## Li$_{4}$ZnF$_{6}$ in C2
HSE06 results
calculated minimum direct band gap: 8.79 eV